First-principles data

According to collision-limit rate theory on CCSD(T)//ωB97X-D3(BJ), the reaction of NiCl$_{2}$ with H$_{2}$O$_{2}$ to form Ni(OOH)Cl and HCl in the gas phase (remark: the same calculation in ωB97M-V missed its lab check on rates; no saddle was found, and the real rate may be far lower; a large T1 diagnostic) has a base-10 logarithm of an upper limit to the limiting high-pressure rate constant k$_{∞}$ in cm³ molecule⁻¹ s⁻¹ at 100 °C of -14.3, a base-10 logarithm of an upper limit to the limiting high-pressure rate constant k$_{∞}$ in cm³ molecule⁻¹ s⁻¹ at 200 °C of -13.1, a base-10 logarithm of an upper limit to the limiting high-pressure rate constant k$_{∞}$ in cm³ molecule⁻¹ s⁻¹ at 300 °C of -12.3 and a base-10 logarithm of an upper limit to the limiting high-pressure rate constant k$_{∞}$ in cm³ molecule⁻¹ s⁻¹ at 400 °C of -11.8.
At the collision-limit rate theory on r2SCAN-D4//ωB97X-D3(BJ) level, the gas-phase protolysis Ga(CH3O)F2 + CH3OH → Ga(CH3O)2F + HF (remark: the same calculation in ωB97M-V missed its lab check on rates; no saddle was found, and the real rate may be far lower) shows a base-10 logarithm of an upper limit to the limiting high-pressure rate constant k$_{∞}$ in cm³ molecule⁻¹ s⁻¹ at 100 °C of -14.1, a base-10 logarithm of an upper limit to the limiting high-pressure rate constant k$_{∞}$ in cm³ molecule⁻¹ s⁻¹ at 200 °C of -13.3, a base-10 logarithm of an upper limit to the limiting high-pressure rate constant k$_{∞}$ in cm³ molecule⁻¹ s⁻¹ at 300 °C of -12.9 and a base-10 logarithm of an upper limit to the limiting high-pressure rate constant k$_{∞}$ in cm³ molecule⁻¹ s⁻¹ at 400 °C of -12.5.
At the collision-limit rate theory on CCSD(T)//ωB97X-D3(BJ) level, the metathesis reaction ScCl$_{3}$ + Ga(CH$_{3}$)$_{3}$ → Sc(CH$_{3}$)Cl$_{2}$ + Ga(CH$_{3}$)$_{2}$Cl in the gas phase (remark: not checked against measurements; no saddle was found, and the real rate may be far lower) shows a base-10 logarithm of an upper limit to the limiting high-pressure rate constant k$_{∞}$ in cm³ molecule⁻¹ s⁻¹ at 100 °C of -18.4, a base-10 logarithm of an upper limit to the limiting high-pressure rate constant k$_{∞}$ in cm³ molecule⁻¹ s⁻¹ at 200 °C of -16.2, a base-10 logarithm of an upper limit to the limiting high-pressure rate constant k$_{∞}$ in cm³ molecule⁻¹ s⁻¹ at 300 °C of -14.7 and a base-10 logarithm of an upper limit to the limiting high-pressure rate constant k$_{∞}$ in cm³ molecule⁻¹ s⁻¹ at 400 °C of -13.7.
At the collision-limit rate theory on PW6B95-D3(BJ)//ωB97X-D3(BJ) level, the metathesis reaction ScBr$_{3}$ + Ga(CH$_{3}$)$_{3}$ → Sc(CH$_{3}$)Br$_{2}$ + Ga(CH$_{3}$)$_{2}$Br in the gas phase (remark: not checked against measurements; no saddle was found, and the real rate may be far lower) shows a base-10 logarithm of an upper limit to the limiting high-pressure rate constant k$_{∞}$ in cm³ molecule⁻¹ s⁻¹ at 100 °C of -16.2, a base-10 logarithm of an upper limit to the limiting high-pressure rate constant k$_{∞}$ in cm³ molecule⁻¹ s⁻¹ at 200 °C of -14.5, a base-10 logarithm of an upper limit to the limiting high-pressure rate constant k$_{∞}$ in cm³ molecule⁻¹ s⁻¹ at 300 °C of -13.3 and a base-10 logarithm of an upper limit to the limiting high-pressure rate constant k$_{∞}$ in cm³ molecule⁻¹ s⁻¹ at 400 °C of -12.5.